## amorphous In-Ga-O with In:Ga = 1:1, O atom (bonded to 2 In and 1 Ga; 2.71 Å from the defect) at an O vacancy holding one H (charge +1; as H on metal; the missing O was bonded to 3 In and 1 Ga; nearest metals In at 2.0 Å, In at 2.1 Å, Ga at 2.4 Å, In at 2.6 Å and In at 3.8 Å)
r²SCAN results
remark: not checked against measurements; a learned potential made the glass; without the cell's charged background, about 0.2 eV higher per unit of positive charge; with the core hole its sign may differ
initial-state O 1s binding-energy shift (relative to its element's mean in the defect-free film): 0.32 eV
initial-state O 1s binding-energy shift (relative to the same atom without the defect): 0.18 eV

## hydroxyl-terminated wurtzite ZnO(0001) with bridging OH at a surface density of 5.6 nm⁻², C atom (bonded to 2 H and C, and to Zn of the surface) of intact adsorbed C2H4, surface concentration Γ = 0.92 nm⁻²
r²SCAN on r²SCAN+rVV10 geometries results
remark: the slab has an unscreened polarization field; a bond of the surface opens
Bader charge of C (ground state): -0.26 e
Bader charge of C (with the core hole, counting its charge): -1.12 e
adsorbate's gain of Bader electrons with the core hole (which overstates the charge transfer): 0.43

## otherwise clean Ge(001)-2×1, strained by −3.0% in its plane, reaction PH2* → PH* + H* (decomposition of an adsorbed fragment; the group's H moves to a surface Ge atom that is two bonds from its site, and its P atom bonds to a surface Ge atom that is two bonds from its site) at the two atoms of one dimer (Ge-PH2 and Ge-H), 2.41 nm² cell
r²SCAN+rVV10 results
remark: not checked against measurements
reaction energy: 0.40 eV
reaction energy (to the product, at the best site found): -0.09 eV

## tetragonal SrTiO3(001) with a SrO top layer, initially bare, after 14.9 HF per nm² are adsorbed, removal of one surface atom as SrF2(g), surface area of 1.21 nm² per cell
RPBE//r²SCAN+rVV10 results
remark: not checked against measurements; a rebuilt layer, which a real surface needn't reach; an upper bound
removal energy (at the easiest site found, with any ligands taken from the surface): 3.11 eV

## bixbyite diindium trioxide, Al_In–N_O pair, charge +2, C1 symmetry, local vibrational mode: the highest of 3 found about its light atoms, mainly a stretch of O-N
PBEsol at r²SCAN's lattice results
remark: its lab check passed, but had no case like this
harmonic wavenumber: 1054 cm-1

## cubic boron monoarsenide (F-43m), C_As–V_B pair, ground-state configuration in each charge state
HSE results
remark: not checked against measurements
relaxation volume (charge 0): -12.5 Å³
slope of the formation energy with tensile biaxial strain in the (001) plane (charge 0): 173 meV/%
slope of the formation energy with tensile strain under uniaxial stress along [110] (charge 0, minimum over orientations): 42 meV/%
slope of the formation energy with tensile strain under uniaxial stress along [110] (charge 0, maximum over orientations): 127 meV/%

## amorphous Ga-Zn oxide (Ga:Zn = 2:1), H atom (neighbours Zn at 1.75 Å (which has 2 O), Ga at 1.82 Å (4 O), Zn at 2.19 Å (4 O); nearest O at 2.32 and 2.37 Å) at an O vacancy with one H 2.3 Å away (charge -1; as H on metal; the missing O was bonded to 2 Ga and 1 Zn; the metals nearest to the vacant site are Zn at 1.2 Å, Ga at 1.7 Å, Ga at 2.5 Å, Ga at 3.0 Å and Ga at 3.1 Å)
HSE06 on r²SCAN geometries results
remark: such values missed their lab check, which had only other elements; a learned potential made the glass; metals trap two of the electrons
quadrupole coupling C_Q of ²H: 0.038 MHz
field-gradient asymmetry η: 0.69

## trinickel silicide (Pm-3m), Cu_Ni defect
r²SCAN results
Bader charge of Cu: -0.02 e
magnetic moment of Cu: 0 μB
relaxation volume: 1.1 Å³
shortest Cu-Ni distance: 2.44 Å
shortest Cu-Si distance: 2.50 Å

## surface reaction Mo(NH3)P(ads) → Mo(NH3)(ads) + P(ads) on the Mo/N-terminated (001) plane of β-Mo2N
harmonic transition-state theory on rev-vdW-DF2 results
remark: this method missed its lab check on barriers; an earlier saddle may be higher; no saddle was found on the path
log10 of the forward rate constant in s⁻¹ (200 °C): 8.8
log10 of the forward rate constant in s⁻¹ (300 °C): 9.8
log10 of the forward rate constant in s⁻¹ (400 °C): 10.5
log10 of the backward rate constant in s⁻¹ (300 °C, per site at unit coverages): 10.0

## Ni2Si (Pnma), Zr migration by the vacancy mechanism, on Ni's site, paired with a vacancy of Ni, axes b < a < c, rich limits set by the pure elements or spontaneous vacancies, ignoring other compounds
PBEsol on r²SCAN geometries results
remark: the same calculation in r2SCAN missed its lab check; an upper bound; diffusion in real samples may be far faster
activation energy of diffusion with equilibrium vacancies (Ni-rich): 2.65 eV
activation energy of diffusion with equilibrium vacancies (Si-rich): 1.71 eV

## the reaction 19 Mo2N(s) + Mo(N(CH3)2)4(g) → 8 Mo2C(s) + 23 MoN(s) + 12 H2(g)
r²SCAN+rVV10//rev-vdW-DF2 results
remark: this method missed its lab check, putting depositions too far uphill
electronic reaction energy: -6.39 eV
reaction free energy with each gas at 1 bar (200 °C): -13.75 eV
reaction free energy with each gas at 1 bar (300 °C): -14.73 eV
reaction free energy with each gas at 1 bar (400 °C): -15.71 eV

## Ce-substituted HfO2 (monoclinic, P21/c) with a Ce cation fraction of 12.5%, Hf28Ce4O64 SQS supercell, one configuration, matched to the polar phase's (001) plane at +2% biaxial strain, own lowest-energy orientation
HSE06 on r²SCAN+rVV10 geometries results
remark: not checked against measurements
highest filled level relative to the polar Pca21 film's (aligned at the anions): 0.04 eV
lowest empty level relative to the polar Pca21 film's (aligned at the anions): 0.23 eV

## palladium monosilicide (Pnma), MnP structure with b < a < c, under uniaxial tensile stress in the [001] direction
RPBE results
true tensile stress (at 15% tensile strain): 9.76 GPa
true tensile stress (at 16.2% tensile strain): 9.60 GPa
true tensile stress (at 17.5% tensile strain): 9.39 GPa

## the gas-phase oxidative addition MoCl4 + H2S → MoH(SH)Cl4
ωB97M-V//ωB97X-D3(BJ) results
Eckart tunneling factor at the highest transition state (100 °C, singlet path): 1
Eckart tunneling factor at the highest transition state (200 °C, singlet path): 1
Eckart tunneling factor at the highest transition state (300 °C, singlet path): 1
Eckart tunneling factor at the highest transition state (400 °C, singlet path): 1

## amorphous oxide with a metal composition of In:Ga:Zn = 1:1:2, O atom (neighbours Ga at 1.83 Å (which has 4 O), Zn at 1.91 Å (4 O), In at 2.31 Å (6 O); 2.6 Å from the defect) at interstitial H (charge -1; as H on metal; nearest metals Zn at 1.6 Å, Zn at 1.9 Å, Ga at 2.5 Å, Zn at 2.6 Å and Ga at 3.0 Å)
LAK on r²SCAN geometries results
remark: such values missed their lab check; a learned potential made the glass; usually not the lowest form at this charge
quadrupole coupling C_Q of ¹⁷O: -4.96 MHz
field-gradient asymmetry η: 0.76

## amorphous oxide with a metal composition of In:Ga:Zn = 3:1:1, O atom (bonded to 3 In; 3.14 Å from the defect) at interstitial H (charge -1; as a hydroxyl; nearest metals Zn at 2.6 Å, In at 2.9 Å, In at 2.9 Å, Ga at 3.0 Å and In at 3.1 Å)
HSE06 on r²SCAN geometries results
remark: such values missed their lab check; a learned potential made the glass; it may ionize in a larger cell; metals trap two of the electrons, and in HSE06 such forms are almost never as stable as charge +1
quadrupole coupling C_Q of ¹⁷O: 5.41 MHz